{"formula": "BaSc2S4", "sg": "Pnma, no. 62", "xc": "r2SCAN", "calculated energy band gap [eV]": 1.7}
{"formula": "Ta2Se", "sg": "C2/m", "xc": "r2SCAN", "bulk elastic modulus [GPa]": 143}